DFT results

scheelite-type yttrium orthovanadate (space group I41/a, No. 88)
functional: PET-OMAD-S (machine-learned potential)
G_Hill: 62.67 GPa
E_VRH: 165.1 GPa
elastic tensor component C11: 251.6 GPa
elastic tensor component C12: 117.3 GPa
elastic tensor component C13: 100.9 GPa
elastic tensor component C33: 217.0 GPa
experiment: YVO4 (I41/amd): Young's modulus = 133 GPa

monoclinic TlHg2AgSe2S2 (space group Cm, No. 8)
functional: PBEsol
G_Hill: 13.21 GPa
E_VRH: 36.26 GPa
isotropic Poisson ratio (VRH): 0.372
polycrystalline longitudinal sound velocity: 2.992 km s⁻¹
transverse sound velocity v_t of the polycrystalline aggregate: 1.351 km s⁻¹
elastic Debye temperature θ_D: 151.5 K

SrAg2Se2 (space group I4/mmm)
functional: PET-OMat-S (machine-learned potential)
G_Hill: 15.78 GPa
E_VRH: 42.84 GPa
elastic tensor component C11: 86.69 GPa
elastic tensor component C12: 29.11 GPa
elastic tensor component C13: 32.72 GPa
elastic tensor component C33: 87.01 GPa

hexagonal ZnV4C2P (space group P-6m2, No. 187)
functional: PET-OMAD-S (machine-learned potential)
G_Hill: 103.7 GPa
E_VRH: 260.5 GPa
elastic tensor component C11: 300.1 GPa
elastic tensor component C12: 88.31 GPa
elastic tensor component C13: 138.0 GPa
elastic tensor component C33: 271.9 GPa

Zr2CSi (space group Pmn21)
functional: PET-OMat-S (machine-learned potential)
remark: doubtful: it relaxed to a cell whose proportions differ from the given one's by over 8%
G_Hill: 59.93 GPa
E_VRH: 151.5 GPa
isotropic Poisson ratio (VRH): 0.264
polycrystalline longitudinal sound velocity: 5.817 km s⁻¹
transverse sound velocity v_t of the polycrystalline aggregate: 3.294 km s⁻¹
elastic Debye temperature θ_D: 426.4 K

monoclinic TlRbKI3 (space group C2/c, No. 15)
functional: PBEsol
G_Hill: 5.92 GPa
E_VRH: 15.48 GPa
highest phonon frequency at q = 0 for the cell used in the calculation: 114.2 1/cm
ΔH_mix relative to K2TlI3 (Immm) and Rb2TlI3 (Immm): 0.901 meV atom⁻¹
isotropic Poisson ratio (VRH): 0.307
polycrystalline longitudinal sound velocity: 2.183 km s⁻¹

tetragonal Al5AgTi4 (space group P4/mmm, No. 123)
functional: PET-OMat-S (machine-learned potential)
G_Hill: 52.14 GPa
E_VRH: 134.6 GPa
elastic tensor component C11: 180.0 GPa
elastic tensor component C12: 56.17 GPa
elastic tensor component C13: 91.67 GPa
elastic tensor component C33: 129.7 GPa

rhombohedral YInSc6N8 (space group R3m, No. 160)
functional: PBEsol
G_Hill: 141.2 GPa
E_VRH: 343.4 GPa
elastic tensor component C11: 403.2 GPa
elastic tensor component C12: 106.2 GPa
elastic tensor component C13: 98.73 GPa